Simulation summary

- AlV3Nb2(10-10) slab (space group P63/mmc), d_slab = 8.4 Å: PET-MAD-S 1.6 (machine-learned potential) specific surface energy 2.57 J m⁻²
- Ta8V (space group I4/mmm), (100) surface, 9.7 Å film: HSE06 (remark: doubtful: it includes the strain energy of another functional's geometry) specific surface energy 2.43 J m⁻²
- La2MgCa(110) slab (space group P4/mmm), d_slab = 14.1 Å: r²SCAN specific surface energy 0.69 J m⁻²
- Cu4Ag(001) slab (space group C2/m), d_slab = 8.2 Å: MACE-MPA-0 (machine-learned potential) specific surface energy 1.42 J m⁻²
- SnY4Te4(010) slab (space group C2/m), d_slab = 6.4 Å: r²SCAN specific surface energy 0.88 J m⁻²
- Ag2InSe2S (space group Cc), (010) surface, 12.5 Å film: PET-OMat-S (machine-learned potential) specific surface energy 0.30 J m⁻²
- Rb2KCoH6 (space group Fm-3m), (110) surface, 8.8 Å film: PET-OMat-S+D3(BJ) (machine-learned potential) specific surface energy 0.51 J m⁻²
- Zn2PdTi(110) slab (space group F-43m), d_slab = 10.8 Å: rMS-RPBEl (remark: doubtful: it includes the strain energy of another functional's geometry) specific surface energy 1.57 J m⁻²
- CoCrP2 (space group P21/m), (001) surface, 5.8 Å film: PET-OMat-S (machine-learned potential) specific surface energy 1.63 J m⁻²
- Al4Ni3Ti(100) slab (space group I4/mmm), d_slab = 5.8 Å: r²SCAN specific surface energy 1.87 J m⁻²
- HfIr2In (space group I4/mmm), (100) surface, 4.3 Å film: MS-PBEl (remark: doubtful: it includes the strain energy of another functional's geometry) specific surface energy 2.00 J m⁻²
- SnMg3Se4(100) slab (space group I-42m), d_slab = 6.1 Å: PET-MAD-S 1.6 (machine-learned potential) specific surface energy 0.67 J m⁻²